First-principles data

Within RPBE//rev-vdW-DF2, B–hfac bond cleavage on Ir(211) (BOC(CF3)(CHC(CF3)(O))* → hfac* + B*) (hfac: hexafluoroacetylacetonate) (remark: not checked against measurements) is found to have a reaction energy for separately adsorbed reactants and products of -0.08 eV. Within r²SCAN, an O atom (bonded to 3 In; 3.28 Å from the defect) at an O vacancy holding two H (charge +2; as one H on metal and a hydroxyl; the missing O was bonded to 3 In and 1 Zn; nearest metals Zn at 1.9 Å, In at 2.0 Å, In at 2.3 Å, In at 2.9 Å and Zn at 3.7 Å) in amorphous phase of In-Ga-Zn-O with 1:1:2 cation stoichiometry (remark: such values missed their lab check; a learned potential made the glass) is found to have a nuclear quadrupole coupling constant C_Q of ¹⁷O of 3.15 MHz and an asymmetry parameter of the nuclear quadrupole interaction of 0.53. A substitutional aluminum dopant adjacent to a substitutional indium dopant (Al(Si)–In(Si)) in Si (spin-1/2 defect with charge -1 in a roughly C_3v configuration) was studied in PBEsol on HSE06 geometries, where its spin population summed over all Al atoms equals 0.23 electrons, its spin population summed over all In atoms equals 0.21 electrons and its spin population summed over all Si atoms equals 0.56 electrons. gaseous Sc(NH2)3 (name: triamidoscandium) was studied in binary-encounter-Bethe (BEB) theory on Hartree-Fock orbitals with an ωB97M-V threshold (remark: not checked against measurements; Hartree-Fock's electronic state may differ from DFT's), where its electron-impact total ionization cross section (TICS) at 70 eV equals 11.6 Å², its electron-impact total ionization cross section (TICS) at 100 eV equals 11.4 Å², its electron-impact total ionization cross section (TICS) at 200 eV equals 9.18 Å², its electron-impact total ionization cross section (TICS) at 500 eV equals 5.47 Å² and its electron-impact total ionization cross section (TICS) at 1000 eV equals 3.33 Å². A substrate-free layer, 4.98 nm thick, parallel to the (111) plane of Ag (space group Fm-3m) (21 ML thick) was studied in RPBE on rescaled r2SCAN geometries, where its g(E_F), electronic density of states per atom at the Fermi level equals 0.282 states/(eV atom). Within DFT-LDA, Lu-substituted wurtzite AlN (33.3% cation-site substitution) ((0001) growth plane, -1% biaxial strain, disorder represented by a single quasi-random Al32Lu16N48 supercell) (remark: the same calculation in r2SCAN+rVV10 missed its lab check) is found to have a kt2 (electromechanical coupling) of 14.0 %. An O atom (bonded to 3 In and 1 Zn; 3.06 Å from the defect) at an O vacancy (charge +2; the missing O was bonded to 2 In and 2 Ga; nearest metals In at 2.2 Å, In at 2.5 Å, Ga at 2.5 Å, Ga at 2.6 Å and In at 3.0 Å) in amorphous phase of In-Ga-Zn-O with 2:1:1 cation stoichiometry was studied in LAK on r2SCAN geometries (remark: such values missed their lab check; a learned potential made the glass; includes a lasting rearrangement of the glass), where its nuclear quadrupole coupling constant C_Q of ¹⁷O equals 2.45 MHz. Within ωB97M-V//ωB97X-D3(BJ), gaseous SbHBr2 (name: dibromohydridoantimony) (remark: not checked against measurements) is found to have a vertical IP of 9.77 eV, an adiabatic ionization energy (AIE) including structural rearrangement of the cation of 9.00 eV, a vertical electron affinity EA_v of 0.50 eV, an AEA of 1.99 eV and an anion vertical electron detachment energy (VEDE) of 3.69 eV.